compound; system; functional; remark; energy of the final state relative to the initial state [eV]
a Si dangling bond (backed by three C) near the interface of SiO2 on the polar faces of 4H-SiC; 0.8 Å into the 4H-SiC from interface 1, the Si face, (0001), of 4H-SiC against SiO2, total charge -1, reaction: Si-H + H in a bond of the channel → bare Si + H2; HSE06; "one path at one site in one model; the bonds that change differ from those named; an end point may not be fully relaxed; the path dips below its end; the reactants have a lower arrangement; this method missed its lab check"; -0.76
regular Si–Si bond near the Si(001)/SiO₂ interface; 0.2 Å into the amorphous SiO2 from interface 2, total charge 0, reaction: Si-Si + HCl → Si-Cl + H-Si; r²SCAN+rVV10; "one path at one site in one model; an end point may not be fully relaxed; the path dips below its end; not checked against measurements"; 1.77
silicon dangling bond back-bonded to one oxygen and two germanium atoms near the interface of HfO₂/SiO₂ on Si₀.₇₅Ge₀.₂₅(001) biaxially strained to match silicon; 0.4 Å into the Si0.75Ge0.25 from interface 4, the lower (001) face of Si0.75Ge0.25 against SiO2, total charge 0, reaction: among the atoms of Si-H + HCl, a step that breaks Si-H, O-H and Hf-Cl and forms Si-Cl and H-H; r2SCAN; "one path at one site in one model; the products have a lower arrangement; not checked against measurements"; 1.13
an N dangling bond (backed by two Si and one Ga) near the interface of Si3N4 on the polar faces of GaN; 1.3 Å into the amorphous Si3N4 from interface 1, the Ga face, (0001), of GaN against Si3N4, total charge 0, reaction: N• + H2 → N-H + H; HISS; "one path at one site in one model; the start was held apart, and is no minimum; the H2 is bound to the site; the released atom ends up bonded, not free; not checked against measurements"; -0.68
ordinary Zn–O bond in the vicinity of the interface of amorphous HfO₂ on amorphous InGaZn₄O₇; 0.2 Å into the amorphous HfO2 from interface 1, total charge 0, reaction: among the atoms of Zn-O + HF, a step that breaks Zn-O, Zn-O, Hf-O, Hf-F, Hf-O, Hf-O, Hf-F, Hf-O and O-H and forms Ga-O, Hf-O, Hf-O, Hf-O, Hf-F, Hf-F and O-H; r²SCAN+rVV10; "one path at one site in one model; not checked against measurements"; 0.41